Task: estimate the HISS result for an O vacancy near the interface of amorphous ZrO2 on amorphous Al2O3 (0.1 Å into the amorphous Al2O3 from interface 1, at a site bonded to 2 Al + 1 Zr) (remark: one site in one model; a metastable level in HSE06; the same calculation in HSE06 missed its lab check).
Answer: trap energy E_T − E_V for the +1/0 transition, with respect to the a-ZrO₂ valence band 4.16 eV

Q: What does HISS give for O-vacancy defect near the interface of an amorphous ZrO₂ film on amorphous SiO₂ (d_int = 0.3 Å (in a-ZrO₂, from interface #1)) (remark: one site in one model; a lower structure may be missing; the same calculation in HSE06 missed its lab check)?
A: The trap energy E_T − E_V for the +2/0 transition, with respect to the a-ZrO₂ valence band is 3.85 eV.